{"compound": "rhenium cobalt boride ReCoB", "space_group": "Pnma", "system": "r²SCAN geometry, b < a < c setting", "method": "LAK", "ρ₀λ product along a (constant mean free path approximation) [×10⁻¹⁶ Ω m²]": 25.5, "product of bulk resistivity and electron mean free path for current along b, with constant mean free path [×10⁻¹⁶ Ω m²]": 8.58, "(ρ₀λ)_c, constant mean free path [×10⁻¹⁶ Ω m²]": 16.2, "resistivity-mean free path product ρλ in the constant-λ approximation (from the orientationally averaged conductivity) [×10⁻¹⁶ Ω m²]": 13.8}
{"compound": "hexagonal close-packed Re", "method": "GGA-PBEsol", "remark": "not checked against measurements; the lattice has imaginary phonons at 295 K in one or more functionals", "ρ₀λ product along a (constant mean free path approximation) [×10⁻¹⁶ Ω m²]": 6.85, "(ρ₀λ)_c, constant mean free path [×10⁻¹⁶ Ω m²]": 4.47, "ρλ averaged over directions at constant λ [×10⁻¹⁶ Ω m²]": 5.82}
{"compound": "barium rhodium germanide BaRh2Ge2", "space_group": "I4/mmm", "system": "r2SCAN-relaxed structure", "method": "HSE", "ρ₀λ product along a (constant mean free path approximation) [×10⁻¹⁶ Ω m²]": 39.5, "(ρ₀λ)_c, constant mean free path [×10⁻¹⁶ Ω m²]": 24.4, "resistivity-mean free path product ρλ in the constant-λ approximation (from the orientationally averaged conductivity) [×10⁻¹⁶ Ω m²]": 32.7}
{"compound": "HfRh3", "space_group": "Pm-3m", "system": "r2SCAN structure", "method": "r2SCAN+SOC", "ρλ at constant λ [×10⁻¹⁶ Ω m²]": 7.49}
{"compound": "lanthanum hafnium antimonide La3HfSb5", "space_group": "P6_3/mcm", "system": "r2SCAN-relaxed structure", "method": "r2SCAN+SOC", "remark": "without dispersion, so weakly bound layers or chains may lie too far apart", "ρ₀λ product along a (constant mean free path approximation) [×10⁻¹⁶ Ω m²]": 92.0, "(ρ₀λ)_c, constant mean free path [×10⁻¹⁶ Ω m²]": 21.1, "resistivity-mean free path product ρλ in the constant-λ approximation (from the orientationally averaged conductivity) [×10⁻¹⁶ Ω m²]": 43.4}
{"compound": "ZrPtGa intermetallic", "space_group": "P-62c", "system": "r2SCAN-relaxed structure", "method": "HSE", "ρ₀λ product along a (constant mean free path approximation) [×10⁻¹⁶ Ω m²]": 84.4, "(ρ₀λ)_c, constant mean free path [×10⁻¹⁶ Ω m²]": 22.9, "resistivity-mean free path product ρλ in the constant-λ approximation (from the orientationally averaged conductivity) [×10⁻¹⁶ Ω m²]": 44.6}
{"compound": "fluorite-type LuH2", "system": "r2SCAN-relaxed structure", "method": "LAK", "ρλ at constant λ [×10⁻¹⁶ Ω m²]": 13.9}
{"compound": "CaHgPb", "space_group": "P63/mmc", "system": "r2SCAN structure", "method": "GGA-PBEsol", "ρ₀λ product along a (constant mean free path approximation) [×10⁻¹⁶ Ω m²]": 17.6, "(ρ₀λ)_c, constant mean free path [×10⁻¹⁶ Ω m²]": 22.9, "resistivity-mean free path product ρλ in the constant-λ approximation (from the orientationally averaged conductivity) [×10⁻¹⁶ Ω m²]": 19.1}
{"compound": "Ni2B", "space_group": "I4/mcm", "system": "r2SCAN structure", "method": "r²SCAN", "ρ₀λ product along a (constant mean free path approximation) [×10⁻¹⁶ Ω m²]": 9.22, "(ρ₀λ)_c, constant mean free path [×10⁻¹⁶ Ω m²]": 5.85, "resistivity-mean free path product ρλ in the constant-λ approximation (from the orientationally averaged conductivity) [×10⁻¹⁶ Ω m²]": 7.73}
{"compound": "Heusler Ni2TiGa", "space_group": "Fm-3m", "system": "r2SCAN structure", "method": "r2SCAN+SOC", "remark": "the lattice has imaginary phonons at 295 K in one or more functionals", "ρλ at constant λ [×10⁻¹⁶ Ω m²]": 9.77}
{"compound": "Sr3Ag2 intermetallic", "space_group": "R-3", "system": "r2SCAN-relaxed structure", "method": "GGA-PBEsol", "ρ₀λ product along a (constant mean free path approximation) [×10⁻¹⁶ Ω m²]": 36.0, "(ρ₀λ)_c, constant mean free path [×10⁻¹⁶ Ω m²]": 25.7, "resistivity-mean free path product ρλ in the constant-λ approximation (from the orientationally averaged conductivity) [×10⁻¹⁶ Ω m²]": 31.8}
{"compound": "L12 VIr3", "method": "r²SCAN", "remark": "not checked against measurements", "ρλ at constant λ [×10⁻¹⁶ Ω m²]": 10.7}
{"compound": "barium cadmium antimonide Ba3Cd2Sb4", "space_group": "C2/m", "system": "relaxed using the r2SCAN functional, b the shortest axis and a the longest", "method": "HSE", "remark": "without dispersion, so weakly bound layers or chains may lie too far apart; its Fermi surface is small, so slight doping could change this greatly; this method found a gap on its coarse mesh, which may be false", "resistivity-mean free path product ρλ in the constant-λ approximation (from the orientationally averaged conductivity) [×10⁻¹⁶ Ω m²]": 324}
{"compound": "SrAu2Si2", "space_group": "I4/mmm", "system": "r2SCAN structure", "method": "r2SCAN+SOC", "ρ₀λ product along a (constant mean free path approximation) [×10⁻¹⁶ Ω m²]": 15.5, "(ρ₀λ)_c, constant mean free path [×10⁻¹⁶ Ω m²]": 13.1, "resistivity-mean free path product ρλ in the constant-λ approximation (from the orientationally averaged conductivity) [×10⁻¹⁶ Ω m²]": 14.6}
{"compound": "KCu2Se2", "space_group": "I4/mmm", "system": "r2SCAN structure", "method": "r2SCAN+SOC", "ρ₀λ product along a (constant mean free path approximation) [×10⁻¹⁶ Ω m²]": 17.7, "(ρ₀λ)_c, constant mean free path [×10⁻¹⁶ Ω m²]": 116, "resistivity-mean free path product ρλ in the constant-λ approximation (from the orientationally averaged conductivity) [×10⁻¹⁶ Ω m²]": 24.7}
{"compound": "fluorite-type PtAl2", "space_group": "Fm-3m", "method": "HSE", "remark": "not checked against measurements", "ρλ at constant λ [×10⁻¹⁶ Ω m²]": 8.13}